Calculated properties

a-InGaZnO4 (low density, 5.53 g/cc), O atom (of a hydroxyl; neighbours Zn at 1.87 Å (which has 4 O), Zn at 1.93 Å (4 O); H at 0.989 Å; 0.99 Å from the defect) at interstitial H (charge +1; as a hydroxyl; nearest metals Zn at 2.4 Å, Zn at 2.5 Å, Zn at 2.7 Å, In at 3.1 Å and Ga at 3.4 Å), 1 eV broadening, energy scale calibrated to ZnO's measured peak; LAK with a full core hole on r²SCAN geometries (remark: not checked against measurements; a learned potential made the glass; includes a lasting rearrangement of the glass); peak cross-section of the O K-edge absorption (1st of 2 peaks): 0.69 Mb; peak cross-section of the O K-edge absorption (2nd of 2 peaks): 1.38 Mb